Calculated properties

Q: What does r²SCAN give for LaScPd5Si2 (P4/mmm, tetragonal)?
A: The compression modulus is 131 GPa.

Q: What does r²SCAN give for Hg3BeS4 (I-42m, tetragonal)?
A: The compression modulus is 67 GPa.

Task: estimate the r²SCAN result for CaRuAl4Si2 (P4/mmm, tetragonal).
Answer: compression modulus 97 GPa

Q: What does r²SCAN give for Sr2MgZn3Al4 (P-4m2, tetragonal)?
A: The compression modulus is 54 GPa.

Task: estimate the r²SCAN result for Cu4AgAu (F-43m).
Answer: compression modulus 143 GPa

Task: estimate the r²SCAN+rVV10 result for BaLaTe4 (C2/m, monoclinic).
Answer: compression modulus 37 GPa

Task: estimate the r²SCAN result for DyPt8P2 (C2/m, monoclinic).
Answer: compression modulus 197 GPa

Q: What does r²SCAN+rVV10 give for Ga2GeBi (I-42d, tetragonal)?
A: The compression modulus is 53 GPa.

Task: estimate the r²SCAN result for PbBiCu4FeS6 (Pmc21).
Answer: compression modulus 68 GPa

Q: What does r²SCAN give for Zr2Sn (P6_3/mmc, hexagonal)?
A: The compression modulus is 113 GPa.

Q: What does r²SCAN+rVV10 give for Tl2SiSeS2 (P-1, triclinic)?
A: The compression modulus is 22 GPa.

Task: estimate the r²SCAN result for Ca2MnAlSe5 (Cmc21).
Answer: compression modulus 44 GPa

Task: estimate the r²SCAN result for Sr2AlSi (Amm2, orthorhombic).
Answer: compression modulus 38 GPa

Q: What does r²SCAN give for La6AlGe2 (Immm)?
A: The compression modulus is 41 GPa.

Task: estimate the r²SCAN result for Ba3Au4Zn2 (C2/m, monoclinic).
Answer: compression modulus 45 GPa

Task: estimate the r²SCAN result for ZrSi2 (P6_222, hexagonal).
Answer: compression modulus 136 GPa

Q: What does r²SCAN+U give for YCrF6 (Fm-3m, cubic)?
A: The compression modulus is 96 GPa.

Q: What does r²SCAN give for WMn4Al (F-43m, cubic)?
A: The compression modulus is 162 GPa.

Q: What does r²SCAN give for Cu3GaS4 (I-42m)?
A: The compression modulus is 88 GPa.

Q: What does r²SCAN give for Zr4SnSiC2 (P-6m2, hexagonal)?
A: The compression modulus is 147 GPa.

Q: What does r²SCAN give for Sc2Te (I4/mmm, tetragonal)?
A: The compression modulus is 75 GPa.

Q: What does r²SCAN give for BaPt2S3 (P4_12_12, tetragonal)?
A: The compression modulus is 71 GPa.

Task: estimate the r²SCAN result for Mg4IrAg2 (R-3m, rhombohedral).
Answer: compression modulus 71 GPa

Task: estimate the r²SCAN+U result for Na2CuMnF8 (C2/m, monoclinic).
Answer: compression modulus 46 GPa